Simulation summary

- hexagonal La2O3 (space group P-3m1), Ge on La's site, net spin 1 μB at charge 0 and 0 μB at charge -1, in a metastable form at charge -1: HSE (remark: one charge is never the lowest (negative U); one vibration describes it poorly; such barriers missed their lab check, and real ones can be far lower) classical barrier to electron trapping by the defect in charge state 0, from configuration-coordinate curves 0.12 eV, Marcus barrier for electron capture in charge state 0 0.06 eV
- amorphous SrTiO3, reaction Ti-O + H2 → Ti-H + H-O of one molecule with one Ti-O bond, at one 1.98 Å bond picked for a low transition state, with the attacked Ti bonded to 5 O, and the leaving O to 3 Ti and 1 Sr at angles of 96°, 107° and 156° to the bond: PBE0-D3(BJ) on r2SCAN+rVV10 geometries (remark: not checked against measurements; a learned potential made the glass; other bonds change too; the search is unsure in glasses with a metal) relative energy ΔE of the reactant complex (free gas + empty glass = 0) 0.20 eV
- (Mg, Ti) co-doped layered hexagonal AlN with 8.33% Mg and 8.33% Ti on the cation sites, layers held flat, Al₄₀Mg₄Ti₄N₄₈ SQS supercell, one configuration, coherent with wurtzite (0001) at -1% biaxial strain: HSE06 on r2SCAN+rVV10 geometries (remark: not checked against measurements) energy relative to the wurtzite film 391.1 meV per formula unit
- clean Si(100)-p(2×2) (buckled dimers) + 6.8 HBr/nm², recoil ejection of Br from the surface, kick along the outward normal to the Br atom, which has 1 Br-Si bond to the surface and is outermost, 1.18 nm² cell at 0 K, one trajectory after a recoil of 4.076 eV, the departing fragment being the kicked atoms with any ligands that hung on them, less any that have broken away: r2SCAN molecular dynamics (remark: may be off, as the trajectory didn't conserve energy well) height gained by the departing fragment at t = 583.79 fs 3.51 Å, height gained by the departing fragment at t = 823.59 fs 4.00 Å
- wurtzite GaN (space group P6₃mc), pair made of a missing Ga atom and Ga-site Sc (v_Ga–Sc_Ga), charge 0, spin 3/2, about Cs symmetry, nucleus: N with 3 Ga at 1.92 to 1.94 Å, with the most spin, mean of 2 alike: r2SCAN on HSE06 geometries ¹⁴N NQCC 3.60 MHz, spin density integrated over the atom's Voronoi cell 0.775 electrons
- theta-Al₂O₃, pair made of a missing O atom and O-site N (v_O–N_O), charge 0, spin 1/2, on the O site with 3 Al at a mean 1.83 Å and the O site with 4 Al at a mean 1.93 Å, about Cs symmetry, nucleus: O with 3 Al at 1.75 to 1.88 Å, 1.75 Å from the atom with the most spin, mean of 2 alike: HSE (remark: this charge is never the stable one) ¹⁷O hyperfine coupling (Axx + Ayy + Azz)/3 -33.1 MHz, anisotropic part b of the ¹⁷O hyperfine interaction (A∥ = a_iso + 2b) -6.30 MHz, nuclear quadrupole coupling constant of ¹⁷O 4.03 MHz, ηQ 0.35, spin density integrated over the atom's Voronoi cell 0.040 electrons, atomic s spin population ρs (PAW sphere) 0.004 electrons
- R3m InGaZnO₄ with 11.1% of the Zn atoms replaced by Re (1.4×10²¹ cm⁻³), structure with Ga and Zn occupying different layers, periodically repeated neutral dopant, undoped r2SCAN lattice parameters, site symmetry 1, scalar-relativistic: HSE06 on r2SCAN geometries (remark: this method missed its lab check; another form is close in energy, and other methods may prefer it) electron optical mass parallel to c for the rigid-band host at equal carrier concentration 0.534 m_0, optical effective mass perpendicular to the c axis (undoped host, rigid bands, same electron concentration) 0.424 m_0
- HfZrO4 (space group Pc), Si on Hf's site next to a vacancy of O, polar orthorhombic phase, Hf and Zr in alternate (001) planes, charge +1, spin 1/2, on the O site with 2 Hf and 2 Zr at a mean 2.19 Å, about C1 symmetry, nucleus: Zr with 6 O at 2.06 to 2.27 Å, 3.4 Å from the atom with the most spin: DD-PBE0 on HSE06 geometries (remark: hardly checked against measurements for such a metal; this charge is never the stable one; the orbital term is left out, and may be large; the isotropic part lacks core polarization) b(⁹¹Zr) (axial hf coupling, A∥ = a + 2b) -8.77 MHz
- amorphous InGaZnO_x (In/Ga/Zn molar ratio 5/1/6), Zn atom (bonded to 4 O at 1.86 to 1.98 Å), quenched structure 5, no defects: HSE06 on r2SCAN geometries (remark: such values missed their lab check; a learned potential made the glass) ⁶⁷Zn quadrupole coupling constant (C_Q) -14.1 MHz
- H₂SO₄-promoted hydrolysis of the Si-O linkage of Si(OH)₃-OH in water, 3 extra explicit H2O, [preassociated etchant] = 1 M, associative mechanism: PBE0-D3(BJ)/SMD//B3LYP-D4 (remark: this method missed its lab check; the change with temperature is unreliable) log₁₀(k_TST/s⁻¹) per bond (80 °C, [preassociated etchant] = 1 M) 1.6, log₁₀(k_TST/s⁻¹) per bond (160 °C, [preassociated etchant] = 1 M) 1.9
- amorphous In-Zn oxide (In:Zn = 2:1), O atom (bonded to 2 In and 2 Zn; 2.77 Å from the defect) at an O vacancy holding one H (charge +1; as H on metal; the missing O was bonded to 3 In and 1 Zn; nearest metals In at 2.1 Å, In at 2.2 Å, In at 2.5 Å, Zn at 2.7 Å and In at 3.6 Å): HSE06 on r2SCAN geometries (remark: such values missed their lab check; a learned potential made the glass; includes a lasting rearrangement of the glass) ¹⁷O QCC (C_Q) 2.53 MHz
- SiH3SiH2SiH2 adsorbed on Ni-terminated δ-Ni2Si(100) (axes b < a < c) precovered with 22.9 Ni per nm², in-plane cell area 1.05 nm²: optB88-vdW//rev-vdW-DF2 (remark: the same calculation in rev-vdW-DF2 missed its lab check on clean surfaces) ΔE_form (ref. SiH₄(g) and H₂(g)) -2.61 eV